{"formula": "zincite (ZnO)", "case": "O_{i}, charge +1, spin 1/2, about C1 symmetry, nucleus: Zn with 4 O at 1.91 to 2.07 Å, 2.07 Å from the atom with the most spin", "xc": "DD-PBE0 on HSE06 geometries", "quadrupole coupling eQVzz/h of ⁶⁷Zn [MHz]": 41.1, "net spin on the atom (in its Voronoi cell) [electrons]": 0.011}
{"formula": "InGaZnO4", "sg": "P2/m", "case": "N on O's site next to a vacancy of Zn, Ga and Zn ordered in rows, charge -2, spin 1/2, on the O site with 2 Ga and 2 Zn at a mean 2.03 Å, about Cs symmetry, nucleus: Zn with 1 N at 1.95 Å and 4 O at 2.00 to 2.15 Å, 1.95 Å from the atom with the most spin", "xc": "HSE", "quadrupole coupling eQVzz/h of ⁶⁷Zn [MHz]": -18.3, "field-gradient asymmetry η": 0.02, "net spin on the atom (in its Voronoi cell) [electrons]": 0.002, "net s spin on the atom (in its PAW sphere) [electrons]": -0.007, "net p spin on the atom (in its PAW sphere) [electrons]": -0.005, "net d spin on the atom (in its PAW sphere) [electrons]": 0.011}